At the r2SCAN+U level, Mn2WO5 (space group P-1, triclinic) shows a ρ_calc of 5.39 g/cc and a decomposition energy ΔE_d (compound minus competing phases) of 56 meV per atom.
According to r²SCAN, Bi4O5S (space group Ccc2, orthorhombic) has a ρ_calc of 8.76 g/cc, a decomposition energy ΔE_d (compound minus competing phases) of 16 meV per atom and a crystal binding energy relative to isolated atoms of 3.78 eV atom⁻¹.
According to r²SCAN, BeCrN2 (space group R3m, rhombohedral) has a ρ_calc of 4.88 g/cc and a crystal binding energy relative to isolated atoms of 4.99 eV atom⁻¹.
According to r2SCAN+rVV10, Bi6WO12 (space group R-3, rhombohedral) has a ρ_calc of 9.37 g/cc, a decomposition energy ΔE_d (compound minus competing phases) of 15 meV per atom and a crystal binding energy relative to isolated atoms of 4.61 eV atom⁻¹.